Simulation summary

Calculations on C replacing O, plus added H, near the interface of an amorphous SiO2 layer on amorphous InGaZnO4 (a-SiO2 side of interface 1, d = 1.2 Å) with HISS (remark: one site in one model; a metastable level in HSE06; its depth differs with its charge; the same calculation in HSE06 missed its lab check) yield an E(+1/0) − E_V, with E_V of amorphous InGaZnO4 of 2.75 eV.
Calculations on Ti on Al's site with added H near the interface of amorphous Al2O3 on amorphous InGaZnO4 (1.3 Å into the amorphous Al2O3 from interface 1) with HISS (remark: one site in one model; one charge is only metastable; the passivant doesn't stay bonded at the defect; its depth differs with its charge; the same calculation in HSE06 missed its lab check) yield an E(+1/0) − E_V, with E_V of amorphous InGaZnO4 of 5.67 eV.
With r2SCAN, we obtain for C on O's site with added F near the interface of amorphous HfO2 on amorphous InGaZnO4 (0.9 Å into the amorphous InGaZnO4 from interface 1) (remark: one site in one model; one charge is only metastable; includes a wider rearrangement of the stack; an unsure charge correction; the same calculation in HSE06 missed its lab check) an E(+3/+2) − E_V, with E_V of amorphous InGaZnO4 of 3.42 eV and an E(+3/+1) − E_V, with E_V of amorphous InGaZnO4 of 2.68 eV.